Computed values

Q: What does PBEsol give for the band of the Si-F stretch of F bonded to Si (one mode per cell) at the reacting site before the step F* + SiF3* → SiF4 (earlier: SiF4 dissociates at its bond to F) on bare Mo(110) surface (1.1 nm² cell) (remark: such values missed their lab check in r2SCAN+rVV10)?
A: The harmonic vibrational frequency is 875 cm^-1.